First-principles data

PtAl in P2₁3, free-standing [110] nanowire (d = 0.95 nm), longitudinal transport at 300 K, one 34-atom Al₁₇Pt₁₇ unit per period; RPBE on rescaled r2SCAN geometries (remark: not checked against measurements; partly reconstructed from the ideal cut); conductance in the ballistic limit 1.54 G₀; area-normalized ballistic conductance 0.162 ×10¹⁵ S/m²; ratio of ballistic conductance per cross-sectional area to that of the bulk 0.717; fraction of bulk conductivity at the same constant scattering time 0.581
amorphous InGaZnO₄ generated with a cooling rate of 270 K/ps, O atom (bonded to 2 Ga and 1 Zn; 2.80 Å from the defect) at an O vacancy (charge +2; the missing O was bonded to 1 Ga and 2 Zn; nearest metals Zn at 2.2 Å, Zn at 2.4 Å, Ga at 2.5 Å, Ga at 2.7 Å and Ga at 2.7 Å); LAK on r2SCAN geometries (remark: such values missed their lab check; a learned potential made the glass; includes a lasting rearrangement of the glass); ¹⁷O quadrupolar coupling constant C_Q 5.17 MHz
C on O's site in a stack of monoclinic HfO2(010) between Pt(111) electrodes, 1.3 Å from the electrode's outer plane at interface 1, at a site bonded to 2 Hf + 1 Pt, 9.4×10¹³ per cm²; HSE06 (remark: one site in one model; the defect moves or rebonds away from this site; run without spin; only its sign was checked against measurements); Δφbn (positive if EWF rises) -0.19 eV
bcc Mo Σ3 (111)[1-10] symmetric tilt GB with Cu at the boundary, substitutional solute on the Mo site, 1.45 atoms nm⁻²; r²SCAN; minimum Cu-Mo distance 2.43 Å; q_Bader(Cu solute) -0.67 e; change in grain boundary normal expansion with respect to the clean boundary -0.10 Å
m-HfO₂(-111), clean surface, ligand transfer O* + BF3 → O-BF2* + F*, which hands F to a top Hf atom (originally bonded to 6 O), A = 1.31 nm² per surface cell; RPBE//r2SCAN+rVV10 (remark: not checked against measurements; the ligand ends on another atom); reaction energy relative to the separated reactants, at the most favorable site found -0.81 eV
aqueous Si-N scission with H₃PO₄ as the etching species (Si(CH₃)₃-NHSiH₃ cluster for SiCN), with 3 extra water molecules treated explicitly, 1 mol L⁻¹ etchant, direct pathway involving no adduct; ωB97M-V/SMD//B3LYP-D4 (remark: this method missed its lab check); free energy of the pre-reaction complex with respect to the isolated reactants at 25 °C 11.9 kJ/mol; ΔGTS vs. isolated reactants (Si–O formation + Si–N scission, T = 25 °C) 46.1 kJ/mol; Gibbs free energy change from the separated reactants to the product complex at 25 °C -40.4 kJ/mol
amorphous InGaZnO_x (In/Ga/Zn molar ratio 1/1/4), O atom (of a hydroxyl; neighbours Ga at 1.92 Å (which has 4 O), Zn at 2.09 Å (4 O), Zn at 2.14 Å (4 O); H at 1.004 Å; 1.0 Å from the defect) at interstitial H (charge +1; as a hydroxyl; nearest metals Ga at 2.5 Å, Zn at 2.5 Å, Zn at 2.5 Å, Zn at 2.6 Å and Zn at 2.9 Å), 1 eV broadening, energies calibrated against the measured ZnO peak; r2SCAN with half a core hole (remark: not checked against measurements; a learned potential made the glass); O K-edge absorption cross section at the 1st of 2 peaks 1.31 Mb; oxygen K-edge photoabsorption cross section at peak 2 of 2 1.55 Mb
ZrO₂ with molybdenum on 6.25% of its cation sites and charge-compensating vacancies on 3.12% of its cation sites, in the polar orthorhombic Pca2_1 phase, unstressed, one Zr₂₉Mo₂O₆₄ SQS, +P to −P along the lowest unconstrained path located, 32 f.u. switched; r²SCAN (remark: not checked against measurements); polarisation switching barrier 16.6 meV per formula unit
interfacial Si at coincident Mo(110)/w-AlN(000-1) (N-terminated), one solute per 0.84 nm² of interface, lattice-matched at 6:5 surface cells with a 19.5° twist, mismatch strain of 1.4% and -0.6% taken up by AlN; PBEsol (remark: the same calculation in r2SCAN missed its lab check; an idealized interface, with no sites tried inside the AlN); change in ideal work of separation per segregant atom, Rice-Wang thermodynamic model, segregant on the Mo fracture surface (negative if embrittling) -0.72 eV
the reaction CH2NC* → CH2* + CN* on Co/Si-terminated CoSi(100); harmonic transition-state theory on optB88-vdW//rev-vdW-DF2 (remark: the same calculation in rev-vdW-DF2 missed its lab check on barriers); decadic logarithm of the forward rate coefficient in s⁻¹ at 200 °C 3.3; decadic logarithm of the forward rate coefficient in s⁻¹ at 300 °C 5.1; decadic logarithm of the forward rate coefficient in s⁻¹ at 400 °C 6.3; 300 °C reverse rate constant per site at unit coverages, log10(k/s⁻¹) 4.4
amorphous SiO₂ bearing 4.1 OH groups per square nanometer, C atom (in C16H41HfN4; bonded to 2 H, N and C; C-N 1.45 Å, C-C 1.52 Å; one of 5 alike) of reacted Hf(NEt2)4 (turned into C16H41HfN4 (with H from the slab, on O)), 0.34 nm⁻² coverage; HSE06 ΔSCF on r2SCAN+rVV10 geometries (remark: not checked against measurements; one small patch, and a learned potential made the glass; the surface is metastable, as it has a lower form; other products may be lower); core-level C 1s binding-energy shift (relative to C bonded to 2 H, N and C in gaseous Hf(NEt2)4) 0.03 eV
β-silicon nitride, vacancy–oxygen defect pair (V_N–O_N), at the global minimum of its migration energy profile; PBEsol (remark: a rival form or path lies close; the pair may not be bound; not checked against measurements); charge-state +2 relaxation volume, Fermi level pinned to the valence band edge -2.3 Å3; Ω_rel for q = +2 with EF at the conduction-band minimum 2.0 Å3
strontium-doped Hf₀.₅Zr₀.₅O₂ in the polar Pca2_1 phase, Sr on 6.25% of cation sites with compensating V_O on 3.12% of O sites, (111) film, 0% biaxial strain, one Hf₁₅Zr₁₅Sr₂O₆₂ SQS; LDA (remark: not checked against measurements); tr(ε^S)/3 (static, relative) 23.1; εzz^S (static, z along the film normal) 23.8; ⟨ε∞⟩ 5.20; static k value along the long a-axis at fixed strain 20.5; clamped static relative permittivity along b 23.6; polar-axis (c) static dielectric constant, strain-clamped 25.1
gaseous Co(iPr-dad)2, 10 Pa in 100 Pa of N2, iPr-dad: 1,4-diisopropyl-1,4-diazabutadiene; unimolecular rate theory on PBE0-D3(BJ) (remark: the same calculation in ωB97M-V missed its lab check on main-group rates; faster routes may be missing); log k upper limit (base 10, k in s⁻¹) for total one-step unimolecular decomposition at 100 °C -10.2; log k upper limit (base 10, k in s⁻¹) for total one-step unimolecular decomposition at 200 °C -3.8; log k upper limit (base 10, k in s⁻¹) for total one-step unimolecular decomposition at 300 °C 0.3; log k upper limit (base 10, k in s⁻¹) for total one-step unimolecular decomposition at 400 °C 3.2; temperature where the upper bound to the summed rate of one-step unimolecular decomposition pathways equals 0.01 s⁻¹ 240 °C
RuSi in Pm-3m, free-standing 0.93 nm diameter [100] nanowire, 16 atoms per repeat, as Ru8Si8; PBEsol on rescaled r2SCAN geometries (remark: functionals differ widely on its moments; its moments gain little, and may vanish with more k-points); DOS at EF 0.792 states/(eV atom)
the gas-phase reaction Co(acac)(cod) → Co(cod) + acac, acac: acetylacetonato, cod: 1,5-cyclooctadiene; a collision-limit estimate on ωB97M(2)//PBE0-D3(BJ) (remark: not checked against measurements; far from the other functionals; a ground state's spin is unsure); log10 k∞ (s⁻¹), upper bound, 200 °C -21.4; log10 k∞ (s⁻¹), upper bound, 300 °C -14.2; log10 k∞ (s⁻¹), upper bound, 400 °C -9.1
diamond cubic Si in Fd-3m, Ge on Si's site next to interstitial H, charge 0, spin 1/2, about C3v symmetry, nucleus: Si with 4 Si at 2.34 to 2.36 Å, 5.66 Å from the atom with the most spin, mean of 3 alike; DD-PBE0 on HSE06 geometries (remark: this charge is never the stable one; probably depends on the cell's size); spin density integrated over the atom's Voronoi cell 0.013 electrons
vacant N site near the interface of Si₃N₄ on both polar faces of GaN, Si₃N₄/GaN interface #2 (N-polar, (000-1)), 5.3 Å on the amorphous Si₃N₄ side, bonded to 3 Si, EF at the valence-band top of GaN, N₂ molecules as reference; HISS (remark: one site in one model; includes a wider rearrangement of the stack; the defect moves or rebonds away from this site; not checked against measurements); formation energy of the +1 charge state 0.58 eV
pair of neutral Nb and Ta atoms in vacuum, lowest state found, E(AB) − E(A) − E(B); scalar-relativistic PBE0 (remark: not checked against measurements; lacks spin-orbit coupling, which matters here); pair interaction energy at an interatomic distance of 1.1 Å 126.8 eV; pair interaction energy at an interatomic distance of 1.2 Å 75.78 eV; pair interaction energy at an interatomic distance of 1.3 Å 44.29 eV; pair interaction energy at an interatomic distance of 1.4 Å 24.73 eV; pair interaction energy at an interatomic distance of 1.5 Å 12.74 eV; pair interaction energy at an interatomic distance of 1.6 Å 5.589 eV
Nb substituting for Li at a (11-20)-oriented 180° domain wall in R3c LiNbO₃, Y-wall geometry, charge state +4, defect at (0.25, 0.25, 0.25) in the paraelectric parent's rhombohedral setting, one defect per 82 Å² of wall area; r2SCAN+rVV10 (remark: not checked against measurements; a deeper place may be missing; uncorrected for its images' field, which can attract the wall); Eb to the domain wall (positive if attractive) 0.081 eV
Si₂H₆* dissociation to SiH₃SiH₂* + H* on Si/Ir(111) with 7.8 Si atoms/nm², lateral cell area: 1.03 nm²; harmonic transition-state theory on r2SCAN+rVV10//rev-vdW-DF2 (remark: the same calculation in rev-vdW-DF2 missed its lab check on clean surfaces' barriers); decadic logarithm of the forward rate coefficient in s⁻¹ at 200 °C 10.1; decadic logarithm of the forward rate coefficient in s⁻¹ at 300 °C 10.4; decadic logarithm of the forward rate coefficient in s⁻¹ at 400 °C 10.6; 300 °C reverse rate constant per site at unit coverages, log10(k/s⁻¹) -0.8; log10 of the reaction probability per incident gas molecule at 300 °C -1.5
CO₂ adsorbed on Si₀.₅Ge₀.₅(100) terminated by OH at every dimer Si and H at every dimer Ge, on alternating sides of the row, coverage 0.82 per nm², reacted: 1 of its O on 1 Si, its C on 1 Ge, inserted into a surface bond, and in the surface 1 Ge-Si bond opened; RPBE-D3//r2SCAN+rVV10 (remark: not checked against measurements; one random arrangement of the alloy; other products may be lower); energy of reactive adsorption from the gas phase, negative for exothermic adsorption -0.28 eV
HCN* → CH* + N* on the Si-terminated TaSi₂(10-12) surface; optB88-vdW//rev-vdW-DF2 (remark: not checked against measurements; the surface itself rearranges); reaction energy with each species adsorbed separately -1.06 eV
O-deficient, Mg-doped monoclinic HfO₂ (P21/c), 3.12% of cation sites holding Mg and 1.56% of O sites empty for charge neutrality, fully relaxed Hf₃₁MgO₆₃ supercell, one special quasi-random structure; r2SCAN+rVV10; tr(ε^S)/3 (static, relative) 17.0; lowest principal static dielectric constant at constant strain 14.1; median principal value of the static relative permittivity tensor, constant strain 17.7; highest principal component of the static clamped-strain permittivity 19.1